Cd3Lu2Y (space group P-3m1, No. 164) | LDA (remark: doubtful: it includes the strain energy of another functional's geometry) | YCd–LuCd mixing energy (Pm-3m endmembers as reference) -0.172 meV atom⁻¹